First-principles data

- C2 N3 Ta2 W3 (space group P3m1), H on the N site (H(N)) (site 1 of 3), dopant: H, 16.7%: DFT (PBEsol) ⟨d_NN⟩ (dopant site, 6-fold coordination) 2.143 angstrom, relative variation of the volume per atom -0.340 %